formula; symmetry; functional; remark; formation energy from the elements [eV per atom]; experiment
CoNi4Ag3; Cmmm; N12; -; 0.27; -
CoPt4Cu7; P2/m; PBEsol; -; -0.07; -
HfZrW2Ag2; Imma; PET-OMat-S (machine-learned potential); -; -0.03; -
V6Cr3MoAl2; I4mm; PBEsol; -; -0.11; -
Al3Ga2N3As2; C2; vdW-DF-cx; doubtful: it includes the strain energy of another functional's geometry; -0.69; -
Rb2LiIrH6; P-3m1; HSE06; -; -0.51; -
MgLaIrSi2; I-4m2; r2SCAN; -; -0.79; -
Mn2FeGeN; I4/mcm; LDA; doubtful: it includes the strain energy of another functional's geometry; -0.45; -
Li6NCl3; P-3m1; PBEsol; -; -1.31; -
In4Sn4Bi3Sb; P-43m; r2SCAN; -; 0.15; -
La2PtN2; I4/mmm; HSE06; doubtful: it includes the strain energy of another functional's geometry; -1.34; -
Mg2Sc4Sn3Si; Amm2; PBEsol; -; -0.59; -
BaAuIn3; I4mm; r2SCAN; -; -0.61; -
BeCd3Te4; I-42m; PBEsol; -; -0.36; -
NiAl2; Immm; PBEsol; -; -0.40; -
Al2Te3; R-3; SevenNet-l3i5 (machine-learned potential); -; -0.35; Al2Te3 (phase not stated): formation enthalpy -0.661 eV/atom (298 K, calorimetry)
HfTiZr2Se2Te6; P1; rVV10; -; -0.88; -
RhCoZnAl; F-43m; r2SCAN; -; -0.50; -
Ti3Pt5; P4/mmm; r²SCAN+SOC; doubtful: it includes the strain energy of another functional's geometry; -0.95; -
Lu2AuCu; Pmc21; PET-OMat-S (machine-learned potential); -; -0.62; -
Co9Ag7; P3m1; LDA; doubtful: it includes the strain energy of another functional's geometry; 0.31; -
Mn3Al10; P63/mmc; HSE06; doubtful; -0.06; -
TiHg; P4/mmm; PET-OMat-S (machine-learned potential); -; -0.01; -
CaTiPbO5; P-1; r2SCAN; -; -2.45; -